Simulation summary

Bi1 Cd2 K1 Na1 Sb1 [Cm] was studied in TM, where its theoretical band gap equals 0.0 eV.
Within vdW-DF-cx, a Ga(Si) center in ThSi2-type YSi₂ [I4₁/amd] (1 out of 36) is found to have a density of states within about 0.4 eV of the Fermi level of 0.429 states/eV per atom.
Within HISS, a thin film exposing the (100) face of S1 Zr1 (with a thickness of about 9 Å) is found to have a density of states within about 0.2 eV of the Fermi level of 0.406 states/eV per atom.
A Zn(Na) center (site 2 of 2) in Bi1 Br6 K1 Na2 [R3] (1 out of 6) was studied in r2SCAN, where its net spin moment of the cell equals 1 μB and its largest spin moment on one atom equals 0.379 μB.
The (11-20) surface of SrPtZn [P63/mmc] (6.5 Å film) was studied in AM05, where its surface energy equals 1.2 J/m2.
a (100)-oriented Sb5 Sc1 Y4 surface [I4/m] (slab thickness = 4.8 Å) was studied in HSE06, where its electron affinity equals 3.9 eV.
Within r2SCAN, a thin film exposing the (101̄0) face of Pt1 Sc1 Sn1 (~8 Å thick, outermost Pt replaced by Ni) is found to have a work function of 4.6 eV.
Within r2SCAN+rVV10, a (001)-oriented Co1 Rh4 V4 surface [I4/mmm] (slab thickness = 7.3 Å) is found to have a work function of 4.6 eV.
A thin film exposing the (001) face of Cr1 Rh2 (with a thickness of about 11 Å) was studied in PBEsol, where its work function equals 5.0 eV.
A neutral Va(Pd) center (site 1 of 2) in Fe1 Hf1 Pd6 [P6₃/mmc] (simulation box of 32 atoms) was studied in r2SCAN, where its mean outward shift of the defect site's first shell of neighbours equals -0.033 Å and its largest shift of a host atom equals 0.072 Å.
Within optB88-vdW, a neutral Va(V) center in O4 Ta1 V1 [P2/c] (simulation box of 24 atoms) is found to have a net spin moment of the cell of 3 μB and a largest spin moment on one atom of 1.120 μB.
Within HISS, Ca1 Cl3 Rb1 [R3c] is found to have a theoretical widest gap near the Fermi level of 7.291 eV and a theoretical gap between filled and empty levels of 7.291 eV.
S substituting for O (site 1 of 2) in Mg2ScNbO6 [R3] (1 in 24) was studied in MS0 (remark: doubtful: it includes the strain energy of another functional's geometry), where its substitution energy equals 4.6 eV.
Within HSEsol+SOC, the (110) surface of Pb6S5Te [P2/m] (3.7 Å film) is found to have a theoretical smallest direct gap of 0.776 eV.
Within HSE06, a (100)-oriented In5 Pt1 surface [I4/mcm] (slab thickness = 7.0 Å) is found to have a density of states within about 0.2 eV of the Fermi level of 0.360 states/eV per atom.
A neutral Ni-on-Ga antisite in La2Ni3Ga2 [P21/m] (28-atom cell) was studied in HSE06, where its density of states within about 0.4 eV of the Fermi level equals 0.506 states/eV per atom.
a (100)-oriented Al8 Nb3 surface [C2/m] (slab thickness = 13.8 Å) was studied in PBEsol, where its surface energy equals 2.0 J/m2.
C2 Nb5 [C2/c] was studied in PBEsol, where its energy of formation equals -0.4 eV/atom.
Hf1 In1 Ir2 [I4/mmm] was studied in HSE06, where its density of states within about 0.2 eV of the Fermi level equals 0.182 states/eV per atom and its mean Fermi velocity equals 10.65 10⁵ m/s.
Within PET-MAD-S 1.6 (machine-learned potential), Ac1 B1 Li2 S4 [I4̄2m] (remark: without LO-TO splitting) is found to have a top optical phonon of 621 cm-1.
Within r2SCAN, a Fe(Pd) center in Co1 Pd1 Zn6 [P4/mmm] (1 out of 4) is found to have a density of states within about 0.4 eV of the Fermi level of 0.380 states/eV per atom, a spin polarisation near the Fermi level of -28.64 %, a net spin moment of the cell of 7.949 μB and a largest spin moment on one atom of 2.662 μB.
Within HSE06, a N(P) center (site 1 of 5) in ordered In₀.₁₂₅Ga₀.₈₇₅P₀.₆₂₅As₀.₃₇₅ [Pm] (1 out of 10) is found to have a substitution energy of 1.9 eV.
A Ga(Al) center (8-fold site) in Al3 Pd5 [Pbam] (1 out of 12) was studied in mBEEF, where its density of states within about 0.4 eV of the Fermi level equals 0.321 states/eV per atom.
Within HSE06, a vanadium dopant on a Ti site (5-fold site) in O8 Si1 Ti3 [Cm] (1 out of 9) is found to have a lattice constant a of 11.90 Å, a lattice constant b of 3.647 Å, a lattice constant c of 6.361 Å, a mean distance from the doped site to its 5 nearest neighbours of 1.868 Å and a change in volume per atom of -0.352 %.